First-principles data

When a sheet of triclinic GaS2 (P-1, triclinic) (2L) is calculated with rSCAN, the electron affinity (EA) is 3.9 eV.